We ran r2SCAN+rVV10 on CaGd2ThAs4 (No. 166) and found that its theoretical density is 6.99 g cm⁻³ and its cohesive energy E_c is 5.30 eV per atom. When ordered Mg0.5Cd0.5Sb (No. 14) (temperature: 300, mass of: Mg, mass: 65.4) is calculated with Boltzmann equation in r2SCAN+rVV10, with Mg's mass set to 65.4, the κ_l,avg (300 K, BTE, r2SCAN, mass of one element modified) is 1.51 W/m-K, the largest principal value of the r2SCAN BTE lattice thermal conductivity tensor at 300 K with the mass of one element artificially altered is 1.62 W/m-K, the κ_lat along the lowest-conductivity axis (T = 300 K, BTE, r²SCAN, mass of one atomic species changed) is 1.41 W/m-K, the lattice thermal conductivity anisotropy κ_max/κ_min at 300 K with one element's mass changed (BTE, r2SCAN) is 1.15, the direction-averaged κ_L at 300 K without isotope scattering (r2SCAN phonon BTE, modified atomic mass for one element) is 1.51 W/m-K and the r²SCAN BTE mode-averaged phonon linewidth normalized by frequency at 300 K with mass substitution on one element is 3.65 %. We ran r2SCAN+rVV10 on Y2Sn2O5S2 (No. 139) and found that its electron DOS mass is 0.33 m_e, its density of states effective mass of holes m_dh is 2.81 m_e, its closest approach in energy of the next band to the lowest conduction band in the vicinity of the CBM is 1.00 eV, its effective electron mass m_n* in the direction of lowest mass is 0.32 m_e, its largest principal value of the conduction-band effective mass tensor is 0.35 m_e and its energy separation between the CBM and the opposite-spin conduction band edge is 0.00 eV. We ran DFT-r2SCAN on HfTiCrC3 (No. 187) and found that its formation enthalpy is -0.59 eV per atom. When ScNiAs (F-43m) is calculated with DFT-HSE06, the calculated minimum vertical gap between the valence and conduction bands is 1.63 eV. When Li3Y3W2O12 (No. 230) is calculated with DFT-r2SCAN, the formation enthalpy is -3.00 eV per atom. We ran r2SCAN+rVV10 on In4GeTe5 (No. 87) and found that its formation enthalpy is -0.31 eV per atom. We ran DFT-r2SCAN on MgNiB4 (No. 65) and found that its modulus of rigidity is 119 GPa and its Young's modulus of elasticity is 296 GPa.